Computed values

When an In atom (bonded to 6 O; to 5 O without the defect; 2.73 Å from the defect) at interstitial H (charge -1; as a hydroxyl; nearest metals Ga at 2.6 Å, In at 2.7 Å, In at 2.7 Å, In at 2.9 Å and Zn at 3.0 Å) in low-density non-crystalline InGaZnO4 (mass density 5.24 g/cm³) is calculated with HSE06 on r2SCAN geometries (remark: such values missed their lab check, which had only other elements; a learned potential made the glass; metals trap two of the electrons, and in HSE06 such forms are almost never as stable as charge +1; includes a lasting rearrangement of the glass; the sign means little, as η is near 1), the quadrupole coupling C_Q of ¹¹⁵In is 178 MHz.